Computed values

| Compound | Space group | Functional | Remark | Result | experiment |
|---|---|---|---|---|---|
| triclinic GaC2H6TeI | P1 | HSE06 | - | calculated smallest direct band-gap energy Eg,dir 2.08 eV | - |
| trigonal ZnGeTeO6 | P312 | HSE06 | - | calculated smallest direct band-gap energy Eg,dir 4.12 eV; calculated Eg (with SOC) 3.97 eV | - |
| monoclinic NaLaCuWO6 | P2_1/m | HSE06 | - | calculated smallest direct band-gap energy Eg,dir 3.72 eV; D_calc 6.90 g/cc | - |
| orthorhombic TiSi2O6 | Fdd2 | HSE06 | - | calculated smallest direct band-gap energy Eg,dir 6.33 eV; D_calc 2.07 g/cc; signed distance to the hull of all other phases (positive above) 35 meV/atom | - |
| tetragonal Cd2SnGeN4 | I-42m | HSE06 | - | calculated smallest direct band-gap energy Eg,dir 0.79 eV; calculated Eg (with SOC) 0.78 eV | - |
| Sr8Ca7CrO16 | P-1 | r²SCAN0 | - | calculated smallest direct band-gap energy Eg,dir 4.13 eV; D_calc 4.42 g/cc; signed distance to the hull of all other phases (positive above) 85 meV/atom | - |
| Cd2Al6Te11 | P21 | HSE06 | - | calculated smallest direct band-gap energy Eg,dir 2.17 eV; calculated Eg (with SOC) 1.84 eV | - |
| tetragonal LaPS4 | I4_1/acd | HSE06 | - | calculated smallest direct band-gap energy Eg,dir 3.51 eV; calculated Eg (with SOC) 3.51 eV | - |
| monoclinic BiS2 | C2/m | HSE06 | - | calculated smallest direct band-gap energy Eg,dir 1.88 eV | - |
| LiSrCaMg2ScN4 | P21/m | HSE06 | - | calculated smallest direct band-gap energy Eg,dir 3.52 eV; calculated Eg (with SOC) 3.39 eV | - |
| monoclinic Ho4Ag2O7 | C2/m | r2SCAN | 4f levels left out | calculated smallest direct band-gap energy Eg,dir 2.28 eV | - |
| rhombohedral CuVO3 | R3c | r²SCANh | - | calculated smallest direct band-gap energy Eg,dir 1.38 eV; D_calc 5.45 g/cc; signed distance to the hull of all other phases (positive above) 111 meV/atom | - |
| orthorhombic NaCdAlAs2 | Cmc2_1 | HSE06 | - | calculated smallest direct band-gap energy Eg,dir 1.17 eV | - |
| orthorhombic SrTi2O5 | Cmcm | HSE06 | - | calculated smallest direct band-gap energy Eg,dir 4.95 eV; D_calc 3.42 g/cc | - |
| Cs2AgTaTeS3 | Cc | HSE06 | - | calculated smallest direct band-gap energy Eg,dir 3.12 eV; calculated Eg (with SOC) 2.84 eV | - |
| rhombohedral CsRb2Bi2Nb3O12 | R32 | r2SCAN | - | calculated smallest direct band-gap energy Eg,dir 3.54 eV | - |
| tetragonal Si3C4 | P4_2/mnm | HSE06 | - | calculated smallest direct band-gap energy Eg,dir 1.96 eV; D_calc 3.04 g/cc; signed distance to the hull of all other phases (positive above) 353 meV/atom | - |
| tetragonal FeGa3 | P4_2/mnm | HSE06 | - | calculated smallest direct band-gap energy Eg,dir 1.54 eV; calculated Eg (with SOC) 0.94 eV | - |
| Cs3YIr2Te6 | C2/m | r2SCAN | - | calculated smallest direct band-gap energy Eg,dir 1.05 eV; calculated Eg (with SOC) 0.94 eV | - |
| Y3SbTe6 | C2/m | HSE06 | - | calculated smallest direct band-gap energy Eg,dir 2.00 eV; calculated Eg (with SOC) 1.47 eV | - |
| tetragonal CaZn(CO3)2 | P-42_1m | PBE0 | - | calculated smallest direct band-gap energy Eg,dir 6.45 eV; D_calc 3.10 g/cc | CaZn(CO3)2 (minrecordite, dolomite type, R-3): density 3.45 g/cm³ (specific gravity) |
| monoclinic Tl2OsO5 | P2_1/c | r2SCAN | - | calculated smallest direct band-gap energy Eg,dir 1.09 eV | - |
| orthorhombic BaCaSi | Pnma | HSE06 | - | calculated smallest direct band-gap energy Eg,dir 0.64 eV; calculated Eg (with SOC) 0.64 eV | - |
| hexagonal ordered InAs0.25P0.75 | P6_3mc | r²SCAN+rVV10 | - | calculated smallest direct band-gap energy Eg,dir 0.88 eV | - |